DFT results

r2SCAN gives the neutral Ar interstitial (Ar_{i}) in Cu2SiSe3 in Imm2, orthorhombic (30-atom cell) a maximum host-atom displacement of 1.063 Å.

r2SCAN gives the neutral B interstitial (B_{i}) in ScRh3C in Pm-3m, cubic (35-atom cell) a maximum host-atom displacement of 1.532 Å.

PBEsol gives a neutral C interstitial in Cr8Co in I4/mmm (27-atom cell) a maximum host-atom displacement of 0.380 Å.

r2SCAN predicts that the neutral Na self-interstitial (Na_{i}) in NaBa2Ni3O6 in Fmmm, orthorhombic (24-atom cell) has a maximum host-atom displacement of 1.964 Å.

r2SCAN gives the neutral O interstitial (O_{i}) in AgF3 in Im-3, cubic (32-atom cell) a maximum host-atom displacement of 1.876 Å.

r2SCAN predicts that the neutral He interstitial (He_{i}) in Ru5Rh7 in P2/m, monoclinic (24-atom cell) has a maximum host-atom displacement of 0.183 Å.

r2SCAN+D3(BJ) predicts that the neutral S self-interstitial (S_{i}) in HfTiS4 in P2_1/m, monoclinic (36-atom cell) has a maximum host-atom displacement of 1.062 Å.

r2SCAN gives the neutral Tl self-interstitial (Tl_{i}) in TlMnAlF6 in P312, trigonal (27-atom cell) a maximum host-atom displacement of 0.441 Å.

PBEsol gives the neutral O interstitial (O_{i}) in CsNaHgF6 in P312, trigonal (27-atom cell) a maximum host-atom displacement of 2.029 Å.

r2SCAN gives a neutral Pt monovacancy (V_{Pt}) (11-fold site) in ScPt5Si in P4/mmm, tetragonal (28-atom cell) a maximum host-atom displacement of 0.066 Å.

PBEsol predicts that the neutral Ti self-interstitial (Ti_{i}) in Cs2NaTiF6 in Fm-3m, cubic (30-atom cell) has a maximum host-atom displacement of 1.068 Å.

r2SCAN predicts that a neutral H interstitial in Ba4Se2IBr in P2/m (32-atom cell) has a maximum host-atom displacement of 0.294 Å.

r2SCAN gives a neutral Ti monovacancy (V_{Ti}) in Ti3Zn2N in P4_132, cubic (24-atom cell) a maximum host-atom displacement of 0.177 Å.

r2SCAN predicts that the neutral O interstitial (O_{i}) in Cs3RbBr4 in I4/mmm, tetragonal (32-atom cell) has a maximum host-atom displacement of 0.552 Å.

r2SCAN gives the neutral Li interstitial (Li_{i}) in In4AlAs5 in Cm, monoclinic (30-atom cell) a maximum host-atom displacement of 0.091 Å.

r2SCAN predicts that the neutral Ba self-interstitial (Ba_{i}) in BaZnIn6 in P4/mmm, tetragonal (32-atom cell) has a maximum host-atom displacement of 0.214 Å.

PBEsol gives the neutral N interstitial (N_{i}) in CaFe4Al8 in C2/m, monoclinic (26-atom cell) a maximum host-atom displacement of 0.064 Å.

r2SCAN predicts that the neutral O interstitial (O_{i}) in CaSiF6 in R-3, rhombohedral (32-atom cell) has a maximum host-atom displacement of 1.304 Å.

r2SCAN predicts that a neutral Xe interstitial in K2CdPbO4 in P2/m (32-atom cell) has a maximum host-atom displacement of 2.886 Å.

r2SCAN gives the neutral Ge self-interstitial (Ge_{i}) in Ge5Si7 in P-4m2, tetragonal (48-atom cell) a maximum host-atom displacement of 0.116 Å.

r2SCAN predicts that the neutral H interstitial (H_{i}) in MgCd4SeTe4 in Cm, monoclinic (30-atom cell) has a maximum host-atom displacement of 0.613 Å.

r2SCAN+rVV10 gives the neutral Mo self-interstitial (Mo_{i}) in Mo2S3Se in P-6m2, hexagonal (36-atom cell) a maximum host-atom displacement of 0.210 Å.

r2SCAN gives the neutral H interstitial (H_{i}) in VCoSi in R-3m, rhombohedral (24-atom cell) a maximum host-atom displacement of 0.089 Å.

r2SCAN predicts that neutral antisite In on the Ga sublattice (In_{Ga}) in In3GaN2As2 in Cm, monoclinic (48-atom cell) has a maximum host-atom displacement of 0.190 Å.

HSE06 predicts that the neutral P self-interstitial (P_{i}) in rhabdophane-type LaPO4 (36-atom cell) has a maximum host-atom displacement of 2.583 Å.

r2SCAN predicts that a neutral B interstitial in Ga2AlB3As6 in Cm (48-atom cell) has a maximum host-atom displacement of 0.930 Å.

r2SCAN predicts that the neutral La self-interstitial (La_{i}) in La5Zn2Sn in I4/mcm, tetragonal (32-atom cell) (remark: doubtful: the result may have an error that comes from the set-up or the analysis) has a maximum host-atom displacement of 2.221 Å.

r2SCAN gives the neutral Cs self-interstitial (Cs_{i}) in CsK2CoO2 in I4/mmm, tetragonal (30-atom cell) a maximum host-atom displacement of 1.542 Å.

r2SCAN predicts that the neutral Pt self-interstitial (Pt_{i}) in YPtAu2 in I-4m2, tetragonal (36-atom cell) has a maximum host-atom displacement of 2.201 Å.

r2SCAN+D3(BJ) predicts that the neutral S self-interstitial (S_{i}) in Ta2W2SSe7 in P3m1, trigonal (36-atom cell) has a maximum host-atom displacement of 1.233 Å.

r2SCAN predicts that the neutral Au self-interstitial (Au_{i}) in PtAu2 in I4/mmm, tetragonal (27-atom cell) has a maximum host-atom displacement of 3.427 Å.

r2SCAN gives the neutral Li interstitial (Li_{i}) in GeSi4C5 in C2, monoclinic (40-atom cell) a maximum host-atom displacement of 0.198 Å.